TaRuCo$_{2}$ in #123, +2.4% [100] uniaxial strain / r²SCAN / mean atomic volume 12.8 A^3/atom